r2SCAN+rVV10 run on C₁₆H₁₇NO₄ (#4) finished: ΔEf = -0.24 eV/atom
r2SCAN run on PtRh₆Fe₅ (#65) finished: ΔEf = -0.19 eV/atom
r2SCAN run on Sc2ZnAl3 (R-3m) finished: ΔEf = -0.51 eV/atom
r2SCAN+U run on WUO₅ (#17) finished: ΔEf = -2.82 eV/atom